DFT results

We ran PET-OMat-S (machine-learned potential) on In2GaAlN4 (space group Pm) and found that its volume per atom is 13.4 A^3/atom.